DFT results

Crystal  Symmetry  Case  Method  Calculated energy gap [eV]
Sn2Ge3Se2Te3  Imm2  -1.5% [001] uniaxial strain  r²SCANh  0.4